Calculated properties

formula & space group & system & method & remark & median free path (heat carriers) [nm] & median speed (heat carriers) [km/s] & median lifetime (heat carriers) [ps] \\
\hline
LaInS3 & P21/m & at 300 K & r2SCAN+rVV10 & - & 26 & 2.1 & 13 \\
MgVF$_4$ & Cmmm & at 300 kelvin & r2SCAN+U & - & 19 & 3.3 & 5.6 \\
BaTiN2 & P4/nmm & for T = 300 K & r2SCAN meta-GGA & - & 31 & 2.7 & 13 \\
InGa$_3$N$_4$ & Cm & at 300 kelvin & r2SCAN meta-GGA & - & 310 & 3.4 & 82 \\
BaAuSF & Cmme & at 300 K & r2SCAN meta-GGA & - & 23 & 1.5 & 16 \\
Ba$_2$Zr$_6$BCl$_{17}$ & I4/m & at 600 kelvin & r2SCAN+rVV10 & - & 6.3 & 1.6 & 3.9 \\
CaMnSi2O6 & C2/c & at 600 K & r2SCAN+U & - & 3.7 & 3.5 & 1.3 \\
Hf$_2$TiNi$_2$Rh$_2$As$_4$ & Pm & at 300 kelvin & r2SCAN meta-GGA & - & 52 & 2.4 & 18 \\
Zn$_2$In$_2$S$_5$ & P6$_3$mc & at 600 kelvin & r2SCAN+rVV10 & - & 13 & 2.1 & 5.9 \\
AgCuAl2O4 & P-6m2 & at 600 K & r2SCAN meta-GGA & - & 14 & 4.8 & 2.7 \\
L12 Pd$_3$Sn & - & at 300 kelvin & r2SCAN meta-GGA & - & 4.8 & 2.0 & 2.3 \\
Na3Mg2UTe6 & C2/m & at 300 K & r2SCAN+rVV10 & - & 14 & 1.5 & 9.5 \\
NaTlAc$_2$Te$_4$ & P2/m & at 300 kelvin & r2SCAN+rVV10 & - & 15 & 1.2 & 12 \\
γ-NaFeO$_2$ & - & at 300 kelvin & r2SCAN+U & - & 29 & 3.0 & 7.4 \\
pilsenite (Bi4Te3) & R-3m & at 300 K & r2SCAN+rVV10 & Its ground state's k-mesh showed a gap that its calculated bands lack, so these runs had an insulator's smearing and k-points, and their numbers may be far off & 19 & 1.1 & 16 \\
ZnSnP$_2$O$_7$ & P-1 & at 300 kelvin & r2SCAN meta-GGA & - & 10 & 2.2 & 4.6 \\
NaSr$_3$RuO$_6$ & R-3c & at 300 kelvin & r2SCAN meta-GGA & - & 34 & 3.1 & 8.7 \\
CuIn$_3$P$_2$Te$_2$ & P-4m2 & at 600 kelvin & r2SCAN+rVV10 & - & 49 & 2.0 & 25 \\
2H-LiNbS$_2$ & - & at 600 kelvin & r2SCAN meta-GGA & - & 14 & 3.3 & 5.1 \\
Mn$_3$(AsO$_4$)$_2$ & P2$_1$/c & at 300 kelvin & r2SCAN+U & - & 3.0 & 2.3 & 1.5 \\
shandite Co$_3$InSnS$_2$ & - & at 600 kelvin & r2SCAN meta-GGA & - & 6.3 & 2.5 & 2.8 \\
ZrTiN$_2$ & P4/mmm & at 300 kelvin & r2SCAN meta-GGA & - & 73 & 4.4 & 16 \\
K$_2$Zn$_3$(SeO$_3$)$_4$ & C2/c & at 300 kelvin & r2SCAN meta-GGA & - & 8.2 & 1.7 & 4.1 \\
Mg$_7$FeSi$_4$O$_{16}$ & P-1 & at 300 kelvin & r2SCAN+U & - & 28 & 4.4 & 6.2 \\